{"compound": "Cl substituting for Ni at the Σ7 (321)[-111] symmetric tilt grain boundary in CsCl-type NiAl", "system": "substituting for Ni 0.4 Å from the boundary plane, one solute atom per 0.92 nm²", "method": "r2SCAN", "remark": "not checked against measurements; the solute relaxes over 1 Å off that site", "bulk-to-segregation-site energy difference for the solute, substitutional in bulk NiAl as reference (negative = exothermic segregation) [eV]": -1.58}